DFT results

Cd<sub>4</sub>HgZnS<sub>6</sub> (cadmium mercury zinc sulfide) in Cm, at 3 GPa
functional: LDA
direction-averaged hole mass m<sub>h</sub> (harmonic mean): 0.214 m_0

Y<sub>2</sub>GeSiO<sub>7</sub> in Cm, ε_[001] = +1.5%, uniaxial
functional: PBE
remark: doubtful
direction-averaged hole mass m<sub>h</sub> (harmonic mean): 3.485 m_0

BaSnN<sub>2</sub>C<sub>2</sub>S<sub>2</sub>Cl<sub>2</sub> in Pm, +0.8% biaxial strain parallel to (001)
functional: PBEsol
remark: doubtful
direction-averaged hole mass m<sub>h</sub> (harmonic mean): 0.990 m_0

InSbSe<sub>3</sub> in R3m
functional: r2SCAN
direction-averaged hole mass m<sub>h</sub> (harmonic mean): 0.410 m_0

CuCrO2 in C2/m, +2.4% uniaxial strain along [001]
functional: PBEsol
remark: doubtful
direction-averaged hole mass m<sub>h</sub> (harmonic mean): 2.651 m_0

KPb<sub>2</sub>O<sub>6</sub>I in Fm-3m
functional: PBE
remark: doubtful
direction-averaged hole mass m<sub>h</sub> (harmonic mean): 2.493 m_0

ordered Ba<sub>0.5</sub>Sr<sub>0.5</sub>TiO<sub>3</sub> in P4/mmm, +0.75% biaxial strain parallel to (100)
functional: PBEsol
remark: doubtful
direction-averaged hole mass m<sub>h</sub> (harmonic mean): 1.153 m_0

NaLaZr<sub>2</sub>O<sub>6</sub> (sodium lanthanum zirconium oxide) in I-42m, -3% biaxial strain parallel to (001)
functional: PBE
direction-averaged hole mass m<sub>h</sub> (harmonic mean): 1.186 m_0
total energy per atom referenced to zero strain: 22.65 meV atom⁻¹
⟨σ<sub>∥</sub>⟩ (tension positive): -8.876 GPa

InGa3TeSe3 in P3m1, -2.4% biaxial strain in the (0001) plane
functional: PBEsol+D3(BJ)
direction-averaged hole mass m<sub>h</sub> (harmonic mean): 0.407 m_0

ordered In<sub>1.5</sub>Ga<sub>0.5</sub>O<sub>3</sub> in R3
functional: LDA
remark: doubtful
direction-averaged hole mass m<sub>h</sub> (harmonic mean): 3.189 m_0

GeSiC2 in P63mc, on the lattice of TiSiC2
functional: PBEsol
direction-averaged hole mass m<sub>h</sub> (harmonic mean): 0.752 m_0

In<sub>3</sub>GaAl<sub>2</sub>Sb<sub>6</sub> (indium gallium aluminum antimonide) in P-4m2
functional: PBE
remark: doubtful: the gap is so narrow that the bands may be inverted
direction-averaged hole mass m<sub>h</sub> (harmonic mean): 0.047 m_0